Q: What does GGA-PBEsol give for Ge2SiN4 [#11] (+0.75% equibiaxial strain in (001))?
A: The E_strain is 1.459 meV/atom and the mean in-plane stress σ∥ (positive = tensile) is 2.814 GPa.

Task: estimate the DFT-LDA result for InTe [#140] (biaxially strained by +3% in the (001) plane, cell otherwise fixed).
Answer: E_strain 10.31 meV/atom and mean in-plane stress σ∥ (positive = tensile) 1.721 GPa